DFT results

crystal  system  theory  remark  result
β-Si3N4 (0001) surface without adsorbates  surface N atom (bonded to 2 Si, and to O of the adsorbate; 0.3 Å below the adsorbate-free surface's top heavy atom) beside intact adsorbed O2, coverage 0.67 per nm²  r²SCAN+rVV10  the surface is metastable, as it has a lower form; at best metastable, as a reacted form is lower  shortest bond length N-Si 1.69 Å; longest bond length N-Si 1.79 Å; bond length N-O (to the adsorbate) 1.39 Å
OH-terminated amorphous InGaZnO4 (6.9 OH nm⁻²)  N atom (in H8NSi3; bonded to 3 Si) of reacted trisilylamine (split into H8NSi3 (on O) and H (on Ga)), coverage 0.86 per nm²  r²SCAN+rVV10  one small patch, and a learned potential made the glass; the surface is metastable, as it has a lower form; other products may be lower  shortest bond length N-Si 1.73 Å; longest bond length N-Si 1.74 Å; height above the adsorbate-free surface's top heavy atom 1.7 Å
p(2×2) asymmetric-dimer reconstruction of clean Si(100)  N atom (bonded to 3 Si of the surface) of reacted NF3 (split into N (on Si) and 3 × F (on Si)), coverage 0.85 per nm²  r²SCAN+rVV10  other products may be lower  shortest bond length N-Si (to the surface) 1.71 Å; longest bond length N-Si (to the surface) 1.80 Å; height above the adsorbate-free surface's top heavy atom -0.5 Å